Simulation summary

Within DFT (PBEsol), the GeSi2 (11-20) surface (space group P3m1, No. 156) (slab thickness 3.9 Å, H-passivated) is found to have a surface formation energy with respect to the bulk and H2 molecules of 0.216 J m-2.
the GeSi2Sn (11-20) surface (space group P3m1, No. 156) (slab thickness 4.1 Å, H-passivated) was studied in r2SCAN meta-GGA, where its surface formation energy with respect to the bulk and H2 molecules equals 0.208 J m-2.
Within PET-MAD-S 1.6 (machine-learned potential), the (110) surface of 3C-SiC (space group F-43m) (10.8 Å film, hydrogen-capped) is found to have a surface formation energy with respect to the bulk and H2 molecules of 0.072 J m-2.
Within PET-OMAD-S (machine-learned potential), the GeSi3Sn2 (010) surface (space group Cm, No. 8) (slab thickness 8.2 Å, H-passivated) is found to have a surface formation energy with respect to the bulk and H2 molecules of 0.197 J m-2.
the diamond cubic Si (111) surface (slab thickness 6.3 Å, H-passivated) was studied in rSCAN (remark: doubtful: it includes the strain energy of another functional's geometry), where its surface formation energy with respect to the bulk and H2 molecules equals 0.097 J m-2.
The (111) surface of diamond-cubic Ge (space group Fd-3m) (13.1 Å film, hydrogen-capped) was studied in DFT (PBEsol), where its surface formation energy with respect to the bulk and H2 molecules equals 0.313 J m-2.
the Ge3Si2Sn (11-20) surface (space group P3m1, No. 156) (slab thickness 8.2 Å, H-passivated) was studied in DFT-LDA (remark: doubtful: it includes the strain energy of another functional's geometry), where its surface formation energy with respect to the bulk and H2 molecules equals 0.058 J m-2.
Within PET-MAD-S 1.6 (machine-learned potential), the wurtzite GeSi (10-10) surface (space group P63mc, No. 186) (slab thickness 16.9 Å, H-passivated) is found to have a surface formation energy with respect to the bulk and H2 molecules of 0.270 J m-2.
The (0001) facet of lonsdaleite (C) (space group P63/mmc, No. 194) (slab thickness 12.5 Å, H-passivated) was studied in DFT (PBEsol), where its surface formation energy with respect to the bulk and H2 molecules equals -0.981 J m-2.
the Ge3Si (11-20) surface (space group P3m1, No. 156) (slab thickness 6.0 Å, H-passivated) was studied in DFT (PBE), where its surface formation energy with respect to the bulk and H2 molecules equals 0.285 J m-2.
Within r2SCAN meta-GGA, the Ge3Sn (001) surface (space group C2/m, No. 12) (slab thickness 21.5 Å, H-passivated) (remark: doubtful: it includes the strain energy of another functional's geometry) is found to have a surface formation energy with respect to the bulk and H2 molecules of 0.661 J m-2.
Within DFT (PBE), the GeSi3 (100) surface (space group Fmm2, No. 42) (slab thickness 9.7 Å, H-passivated) (remark: doubtful: it includes the strain energy of another functional's geometry) is found to have a surface formation energy with respect to the bulk and H2 molecules of 0.207 J m-2.